Cr4GaAl (Cmmm) by r2SCAN -> Cr-3d N(EF) per eV per Cr atom 0.24, Ga-4s N(EF) per eV per Ga atom 0.008, Ga-4p N(EF) per eV per Ga atom 0.015, Al-3p N(EF) per eV per Al atom 0.015
SrMg2Sb2 (P-3m1) by r²SCAN+rVV10 shifted to the HSE06 gap -> ordinary refractive index at 589 nm 3.51, refractive index along the c axis at 589 nm 3.57